orthorhombic Ag3KCl5F in Amm2 / HLE17 / density of states within about 0.4 eV of the Fermi energy: 0.439 states/eV per atom
rhombohedral TcCsCl6 in R-3m, point defect Rb_Cs, 1 in 4 / DFT-PBEsol (remark: doubtful: the average over energy may be far from the value at the Fermi level itself, and can even change the other way) / density of states within about 0.4 eV of the Fermi energy: 0.860 states/eV per atom
monoclinic ordered Ta0.6Nb0.4W in P2/m, point defect V_Nb^{0}, 40-atom cell / DFT-PBEsol / density of states within about 0.4 eV of the Fermi energy: 0.752 states/eV per atom
hexagonal Al6Pd4Ca in P-6m2 / DFT-r2SCAN / density of states within about 0.4 eV of the Fermi energy: 0.326 states/eV per atom
trigonal VWS2Se2 in P3m1, neutral vanadium-on-tungsten antisite (next to 3 S and 3 Se), 36-atom cell / r2SCAN+D3(BJ) / density of states within about 0.4 eV of the Fermi energy: 0.286 states/eV per atom / degree of spin polarisation around E_F: -26.35 % / total spin magnetic moment of the cell: 6.275 Bohr magnetons / highest spin magnetic moment among all atomic sites: 1.003 Bohr magnetons
ZrTiSn2S8 in P2/m, Te substituting for S (next to 2 Sn and 1 Zr), 1 in 16 / optB88-vdW / density of states within about 0.4 eV of the Fermi energy: 0.247 states/eV per atom
CaIrCoSi2 in I-4m2, neutral Si vacancy, 25-atom cell / DFT-HSE06 / density of states within about 0.4 eV of the Fermi energy: 0.360 states/eV per atom
Cu3Au-type Ir3Nb, point defect Mo_Ir, 1 in 24 / r2SCAN+SOC / density of states within about 0.4 eV of the Fermi energy: 0.452 states/eV per atom